{"formula": "Zr5Pb3O", "sg": "P63/mcm", "case": "neutral Pb vacancy, supercell size: 36 atoms, reference: pure elements", "xc": "r2SCAN meta-GGA", "defect formation energy [eV]": 2.7}
{"formula": "W8Mo", "sg": "I4/mmm", "case": "neutral N interstitial, 27-site supercell, μ_W at the W-rich limit", "xc": "r2SCAN-L", "remark": "doubtful: it includes the strain energy of another functional's geometry", "defect formation energy [eV]": 1.5}
{"formula": "RhCo2", "sg": "Fd-3m", "case": "neutral Rh vacancy, 24-site supercell, μ_Co at the Co-rich limit", "xc": "r2SCAN meta-GGA", "defect formation energy [eV]": 2.5}
{"formula": "In2HfSe3", "sg": "P21/m", "case": "neutral Hf vacancy, supercell size: 48 atoms, reference: pure elements", "xc": "HSE06 hybrid DFT", "remark": "doubtful: it includes the strain energy of another functional's geometry", "defect formation energy [eV]": 4.6}
{"formula": "SnSi5Ge6", "sg": "P2", "case": "neutral Sn-on-Ge antisite (next to 4 Si), supercell size: 24 atoms, reference: pure elements", "xc": "SOGGA11", "defect formation energy [eV]": 0.4}
{"formula": "Ni2Al9", "sg": "P21/c", "case": "neutral Al vacancy (site 5 of 5), 44-site supercell, μ_Al at the Al-rich limit", "xc": "HSE06 hybrid DFT", "remark": "doubtful: it includes the strain energy of another functional's geometry", "defect formation energy [eV]": 1.0}
{"formula": "MgSe2", "sg": "Pnnm", "case": "neutral Se-on-Mg antisite, 24-site supercell, μ_Se at the Se-rich limit", "xc": "PET-OMat-S (machine-learned potential)", "defect formation energy [eV]": 1.5}
{"formula": "SnGe7Si4", "sg": "Pm", "case": "neutral Si-on-Ge antisite (site 1 of 7), supercell size: 24 atoms, reference: pure elements", "xc": "r2SCAN-L", "remark": "doubtful: it includes the strain energy of another functional's geometry", "defect formation energy [eV]": 0.1}
{"formula": "CaFeSn3", "sg": "I4mm", "case": "neutral Sn vacancy (2-fold site), supercell size: 25 atoms, reference: pure elements", "xc": "SevenNet-l3i5 (machine-learned potential)", "defect formation energy [eV]": 0.6}
{"formula": "Fe4CoAl2", "sg": "R-3m", "case": "neutral Al-on-Fe antisite (next to 4 Al, 3 Co and 7 Fe), supercell size: 28 atoms, reference: pure elements", "xc": "r2SCAN meta-GGA", "remark": "doubtful", "defect formation energy [eV]": -0.2}
{"formula": "Au7Ag5", "sg": "C2/m", "case": "neutral Ag vacancy (next to 2 Ag and 10 Au), 36-site supercell, μ_Au at the Au-rich limit", "xc": "r2SCAN+SOC", "remark": "doubtful: it includes the strain energy of another functional's geometry", "defect formation energy [eV]": 0.6}
{"formula": "SnGeSi6", "sg": "Pmm2", "case": "neutral Ge vacancy, supercell size: 32 atoms, reference: pure elements", "xc": "optB86b-vdW", "remark": "doubtful: it includes the strain energy of another functional's geometry", "defect formation energy [eV]": 3.2}
{"formula": "Ba2CaTaO6", "sg": "C2/m", "case": "neutral Ba vacancy, 30-atom cell, from the pure elements", "xc": "DFT (PBEsol)", "defect formation energy [eV]": 9.0}
{"formula": "Al4NP2As", "sg": "Cm", "case": "neutral P vacancy (site 2 of 2), supercell size: 32 atoms, reference: pure elements", "xc": "HSE06 hybrid DFT", "remark": "doubtful: it includes the strain energy of another functional's geometry", "defect formation energy [eV]": 3.8}
{"formula": "Ca2PtPd3Si4", "sg": "P-4m2", "case": "neutral Pt-on-Pd antisite (5-fold site), supercell size: 40 atoms, reference: pure elements", "xc": "DFT (PBEsol)", "defect formation energy [eV]": -0.6}
{"formula": "Mg2YSi2", "sg": "P4/mmm", "case": "neutral Si-on-Mg antisite (site 2 of 2), supercell size: 30 atoms, reference: pure elements", "xc": "LAK", "remark": "doubtful: it includes the strain energy of another functional's geometry", "defect formation energy [eV]": 1.6}